Computed values

TiNbMoCo [F-43m] by r2SCAN meta-GGA → colour CIELAB (L*) 84, colour CIELAB (a*) -3, colour CIELAB (b*) 0.00, colour CIELAB (C*) 3